Computed values

Ag₂AuBi₆Pd (P2) by r2SCAN -> atomic volume 26.6 Å³/atom
ClHSTi (R3m), +0.8% (0001) biaxial strain by rVV10 -> conduction-band effective mass 1.85 mₑ
CdPb₄S₅ (I4/mmm) by PBEsol -> atomic volume 24.7 Å³/atom
Sn2HfPbO6 (P4mm) by TASK -> calculated band-gap energy 3.04 eV
rhombohedral Bi₂Te₃ (R3̄m) by HSE06+D3 -> calculated lowest direct band-gap energy E_dir 0.797 eV, reciprocal of the direction-averaged inverse hole effective mass 0.158 mₑ; vs lab value: smallest direct gap 0.18 eV, hole mass 0.2 m_e (300 K)
Co2NiCu2 (R-3m) by EAM (force field) -> C44 53.04 GPa, ν_H 0.312, isotropic aggregate V_P 5.124 km s⁻¹, transverse sound velocity v_t of the polycrystalline aggregate 2.676 km s⁻¹, Debye temperature derived from elastic moduli 396.4 K
HgAl2O4 (P-42m) by PBEsol (remark: doubtful) -> lattice parameter c 5.203 Å
Mg5RhCu (P4/mmm), on the lattice of Mg5RhAg by AM05 -> C33 59.51 GPa, C44 33.59 GPa, ν_H 0.286, isotropic aggregate V_P 4.906 km s⁻¹, transverse sound velocity v_t of the polycrystalline aggregate 2.686 km s⁻¹, Debye temperature derived from elastic moduli 330.1 K
famatinite-type In3GaAs4 (I-42m) by PET-OMat-S+D3(BJ) (machine-learned potential) -> atomic volume 27.1 Å³/atom
MnPt₁₄Sn (P4/mmm) by PBEsol -> atomic volume 15.2 Å³/atom
La₂NaO₆Ta (P2₁/c), +1.6% (100) biaxial strain by PBEsol (remark: doubtful) -> reciprocal of the direction-averaged inverse hole effective mass 2.915 mₑ
Ge₃Pt₂ (P6₃/mmc) by LDA -> atomic volume 17.5 Å³/atom